Compound, Symmetry, Case, Theory, Result
MgCd2S3 (010) surface, Cmc2_1, film thickness 3.5 Å, r2SCAN, computed smallest direct gap 3.012 eV
TaIrZn2, I-4m2, "neutral Ta-on-Ir antisite, 32-atom cell", PBEsol, computed gap between filled and empty levels 0.000 eV
Hg2Zn2S3Te (11-20) surface, P3m1, film thickness 8.1 Å, PBEsol, electron affinity 4.26 eV
ZnNi2Se4, I4_1/amd, -, r2SCAN, density of states within about 0.4 eV of the Fermi level 0.618 states/eV per atom
NbVSn2S6Se2, Cm, -, PBEsol, density of states within about 0.4 eV of the Fermi level 0.440 states/eV per atom; spin polarisation near the Fermi level 20.09 %; largest spin moment on one atom 0.879 μB; energy of mixing from VSnS3Se and NbSnS3Se in the Ima2 structure 1.864 meV/atom
ScFe6Ga6, C2/m, -, HSE06, density of states within about 0.4 eV of the Fermi level 0.353 states/eV per atom; spin polarisation near the Fermi level -16.66 %; largest spin moment on one atom 2.889 μB
BaNi3, R-3m, "(11-20) surface, 12.2 Å film", PBEsol, work function 3.18 eV
Zr2Ni4ZnAl (10-10) surface, P-3m1, film thickness 3.5 Å, HISS, density of states within about 0.2 eV of the Fermi level 0.590 states/eV per atom